First-principles data

## Au₅Hf₃ (No. 123)
r²SCAN-L results
density of states within about 0.2 eV of the Fermi level: 0.545 states/eV per atom

## (001) Ag₃Au surface (No. 63), d_slab = 4.7 Å
BLYP results
density of states within about 0.2 eV of the Fermi level: 0.282 states/eV per atom

## (100) ordered Zr₀.₂Ti₀.₈ surface (No. 87), d_slab = 13.1 Å
PBEsol results
density of states within about 0.2 eV of the Fermi level: 1.453 states/eV per atom

## (110) PtCa₂As₂ surface (No. 12), d_slab = 7.9 Å
LDA results
density of states within about 0.2 eV of the Fermi level: 0.499 states/eV per atom